DFT results

Crystal; System; Functional; Remark; Result
Cu2O(100) model of the Cu native oxide, with 5.6 bridging OH sites per nm²; "bis(ethylcyclopentadienyl)ruthenium adsorbed on a full inhibitor layer of ethanol (bound by EtOH + OH* → C2H5O* + H2O; 5.6 per nm²), less one molecule per cell,, surface cell area 1.43 nm², p = 10 Pa"; transition-state theory on HSE06-D3(BJ)//r2SCAN+rVV10; "not checked against measurements; with estimated vibrations"; log10 of the equilibrium fractional coverage of the molecular (non-dissociated) precursor state at 250 °C, ignoring its reactions -7.7
pristine (100) surface of TiN; "bis(ethylcyclopentadienyl)ruthenium adsorbed on a full inhibitor layer of 3-hexyne (bound by hexyne → C6H9* + ½ H2; 2.8 per nm²), surface cell area 1.78 nm², p = 10 Pa"; transition-state theory on optB88-vdW//r2SCAN+rVV10; "not checked against measurements; its electronic state is in doubt; with estimated vibrations"; log10 of the equilibrium fractional coverage of the molecular (non-dissociated) precursor state at 250 °C, ignoring its reactions -6.3
OH-terminated amorphous Al2O3 (7.2 OH nm⁻²); "H2 adsorbed on a full inhibitor layer of benzenethiol (bound by PhSH + OH* → C6H5S* + H2O; 2.7 per nm²), surface cell area 1.11 nm², p = 10 Pa"; transition-state theory on rev-vdW-DF2//r2SCAN+rVV10; "r2SCAN+rVV10 missed its lab check on layers' densities and losses; includes a surface proton's move; one patch of a glass that a learned potential made; the reference surface relaxed to a lower form; the slab has a lower form"; log10 of the equilibrium fractional coverage of the molecular (non-dissociated) precursor state at 250 °C, ignoring its reactions -8.7
pristine Ru(0001); "tricarbonyl(1,3-cyclohexadiene)ruthenium adsorbed on a full inhibitor layer of aniline (bound by aniline → C6H6N* + ½ H2; 1.9 per nm²), less one molecule per cell,, surface cell area 1.57 nm², p = 10 Pa"; transition-state theory on r2SCAN+rVV10; "not checked against measurements; with estimated vibrations"; log10 of the equilibrium fractional coverage of the molecular (non-dissociated) precursor state at 250 °C, ignoring its reactions 0.0
amorphous SiO2 with 4.1 OH per nm²; (dimethylamino)dimethyl(octyl)silane adsorbed, 2.90 nm² cell, gas at 10 Pa; transition-state theory on rev-vdW-DF2//r2SCAN+rVV10; "not checked against measurements; crowded by its periodic images; one patch of a glass that a learned potential made; the slab has a lower form"; log10 of the equilibrium fractional coverage of the molecular (non-dissociated) precursor state at 250 °C, ignoring its reactions -4.1
clean TiSi2(001) with the C54 structure; tricarbonyl(2,3-dimethylbutadiene)ruthenium adsorbed, surface cell area 1.57 nm², p = 10 Pa; transition-state theory on rev-vdW-DF2//r2SCAN+rVV10; "not checked against measurements; the slab has a lower form"; log10 of the equilibrium fractional coverage of the molecular (non-dissociated) precursor state at 250 °C, ignoring its reactions 0.0
hydroxylated m-ZrO2(-111) with 4.5 bridging OH/nm²; bis(ethylcyclopentadienyl)ruthenium adsorbed, surface cell area 1.33 nm², p = 10 Pa; transition-state theory on ωB97M-V//r2SCAN+rVV10; not checked against measurements; log10 of the equilibrium fractional coverage of the molecular (non-dissociated) precursor state at 250 °C, ignoring its reactions -3.3
amorphous Si3N4 with 4.3 NH2 and 4.3 NH per nm²; "RuO4 adsorbed on a full inhibitor layer of trichloro(propyl)silane (bound by Si(nPr)Cl3 + H* → SiC3H7Cl2* + HCl; 2.6 per nm²), 1.16 nm² cell, gas at 10 Pa"; transition-state theory on r2SCAN+rVV10; "not checked against measurements; one patch of a glass that a learned potential made; the slab has a lower form; with estimated vibrations"; log10 of the equilibrium fractional coverage of the molecular (non-dissociated) precursor state at 250 °C, ignoring its reactions -7.9
OH-terminated amorphous Ta2O5 (4.7 OH nm⁻²); "MoO2Cl2 adsorbed on a full inhibitor layer of acetic acid (bound by AcOH + OH* → C2H3O2* + H2O; 3.9 per nm²), less one molecule per cell,, surface cell area 1.27 nm², p = 10 Pa"; transition-state theory on ωB97M-V//r2SCAN+rVV10; "not checked against measurements; one patch of a glass that a learned potential made; the slab has a lower form; with estimated vibrations"; log10 of the equilibrium fractional coverage of the molecular (non-dissociated) precursor state at 400 °C, ignoring its reactions -1.3
pristine Mo(110); "MoO2Br2 adsorbed on a full inhibitor layer of acetic acid (bound by AcOH → C2H3O* + O* + ½ H2; 3.9 per nm²), surface cell area 1.54 nm², p = 10 Pa"; transition-state theory on rev-vdW-DF2//r2SCAN+rVV10; "not checked against measurements; with estimated vibrations"; log10 of the equilibrium fractional coverage of the molecular (non-dissociated) precursor state at 400 °C, ignoring its reactions -2.1
pristine W(110); "dichlorobis(cyclopentadienyl)hafnium adsorbed on a full inhibitor layer of acetylacetone (enol) (bound by Hacac → C5H7O2* + ½ H2; 2.7 per nm²), less one molecule per cell,, surface cell area 1.48 nm², p = 10 Pa"; transition-state theory on rev-vdW-DF2//r2SCAN+rVV10; "not checked against measurements; with estimated vibrations"; log10 of the equilibrium fractional coverage of the molecular (non-dissociated) precursor state at 250 °C, ignoring its reactions 0.0
pristine Cu(111); iodoethane adsorbed, surface cell area 0.88 nm², p = 10 Pa; transition-state theory on optB88-vdW//r2SCAN+rVV10; not checked against measurements; log10 of the equilibrium fractional coverage of the molecular (non-dissociated) precursor state at 250 °C, ignoring its reactions -5.9